DFT results

YLaK₂Te₄ [P2/m] by vdW-DF-cx (remark: doubtful) → effective mass of electrons 0.48 m_0